Compound; Space group; Functional; Average volume per atom [Å³/atom]
PtMoTe4; P-1; r2SCAN+rVV10; 25.9
Mg5O3; R-3m; DFT-r2SCAN; 12.3
Ca2PtGeP4; P1; DFT-r2SCAN; 20.9
Cr2Cd2C; P-3m1; DFT-PBEsol; 13.5